DFT results

crystal  space group  case  functional  remark  result
lanthanum aluminum oxide La$_{3}$AlO  Pm$\bar{3}$m  neutral aluminum-on-lanthanum antisite, 40-atom cell  AM05  -  average DOS within approximately ±0.4 eV of the Fermi level 0.730 states/eV per atom
Ga2NAs  R3m  (11-20) surface, 3.6 Å film  r2SCAN meta-GGA  -  IP 5.7 eV
La-Pd-Al compound LaPd$_{2}$Al$_{3}$  P6/mmm  substitutional indium impurity at the palladium site, 1 in 12  OFR2  -  average DOS within approximately ±0.4 eV of the Fermi level 0.438 states/eV per atom
niobium telluride Nb$_{2}$Te$_{3}$  P2$_{1}$/m  (110) slab, 9.5 Å film  HISS  -  E$_{vac}$ − E$_{CBM}$ 3.5 eV
Zn$_{2}$Cd$_{2}$S$_{3}$Se  R3m  -  mBEEF  -  hole effective mass m$_{h}$* harmonically averaged over directions 0.411 m_e
Mg-Sc-Al compound MgSc$_{2}$Al$_{9}$  P4/mmm  substitutional tungsten impurity at the scandium site, 1 in 8  HSE06 hybrid DFT  -  ΔE$_{sub}$ 2.3 eV
AlPSiS  -  neutral silicon vacancy in a sheet, 48-atom cell  r2SCAN+D4  -  net spin magnetization integrated over the cell 2 μB; largest on-site spin moment 0.199 μB
indium vanadate  Pnc2  neutral vanadium vacancy, 24-atom cell  r2SCAN meta-GGA  -  net spin magnetization integrated over the cell 5 μB; largest on-site spin moment 0.793 μB
MgPt2Ni  I4/mmm  -  DFT (PBEsol)  without LO-TO splitting  ω$_{max}$(Γ) 335 cm-1
Co3IrAlGa3  Pmmm  -  r2SCAN meta-GGA  doubtful: the cells may be in different spin or electronic states, so their differences needn't come from the stated change  E$_{form}$ -0.3 eV per atom
silver gallium platinum oxide AgGaPtO$_{4}$  Imma  substitutional magnesium impurity at the silver site, 1 in 4  HSE06 hybrid DFT  -  calculated largest spacing between adjacent energy levels near the Fermi level 1.820 eV; calculated energy of the lowest unoccupied state relative to the highest occupied state 0.000 eV
molybdenum manganese fluoride MoMnF$_{5}$  C2/c  neutral fluorine vacancy (site 2 of 3), 28-atom cell  HSE06 hybrid DFT  -  calculated largest spacing between adjacent energy levels near the Fermi level 2.111 eV; calculated energy of the lowest unoccupied state relative to the highest occupied state 2.111 eV; net spin magnetization integrated over the cell 7 μB; largest on-site spin moment 4.064 μB
La-Au-Zn-Al compound LaAu$_{2}$ZnAl  I$\bar{4}$m2  (100) slab, 6.3 Å film  r2SCAN meta-GGA  -  γ$_{surf}$ 1.2 J/m²
wolframite-type magnesium molybdate  -  substitutional arsenic impurity at the molybdenum site, 1 in 4  r2SCAN meta-GGA  -  net spin magnetization integrated over the cell 1 μB; largest on-site spin moment 0.365 μB
Ag2SnSe3  Imm2  (010) surface, 18.9 Å film  HSE06 hybrid DFT  doubtful  calculated min. direct gap 0.315 eV
Ti2Pd2Ni2InAl  P-4m2  Li substituting for Pd, 1 in 8  SG4  -  average DOS within approximately ±0.4 eV of the Fermi level 0.750 states/eV per atom